First-principles data

Cu2NiO4 [Imma] was studied in r2SCAN, where its formation energy with respect to competing phases equals 5 meV atom⁻¹ and its density of states at the Fermi level equals 0.20 per eV per atom.
F3Fe2O4P [#46] was studied in PBE, where its formation energy with respect to competing phases equals 34 meV atom⁻¹.
Cs3P7 [Cm] was studied in r²SCAN+rVV10, where its formation energy with respect to competing phases equals 42 meV atom⁻¹.
Within r²SCAN+rVV10, cesium dicyanamide [#1] is found to have a formation energy with respect to competing phases of -6 meV atom⁻¹.
Within r2SCAN, CaN4SrTi2 [#129] is found to have a formation energy with respect to competing phases of 5 meV atom⁻¹.
F3KLi2O3W [#71] was studied in r²SCAN+rVV10, where its formation energy with respect to competing phases equals 24 meV atom⁻¹.
Within r²SCAN+U+rVV10, H3MnO8P2 [#2] is found to have a formation energy with respect to competing phases of 61 meV atom⁻¹.
Within r2SCAN, KN3 [P2/m] is found to have a formation energy with respect to competing phases of 24 meV atom⁻¹.
Cl2Ge2O3 [#148] was studied in r²SCAN+D4, where its formation energy with respect to competing phases equals 146 meV atom⁻¹.
Fe2CoSi [P4/nmm] was studied in r2SCAN, where its formation energy with respect to competing phases equals -3 meV atom⁻¹ and its density of states at the Fermi level equals 0.55 per eV per atom.
AlThSbO6 [P312] was studied in r2SCAN, where its formation energy with respect to competing phases equals 22 meV atom⁻¹.
Within r2SCAN, Gd2P4Y3 [#12] is found to have a formation energy with respect to competing phases of 11 meV atom⁻¹, a cohesive energy per atom of 5.41 eV/atom and a density of states at the Fermi level of 0.25 per eV per atom.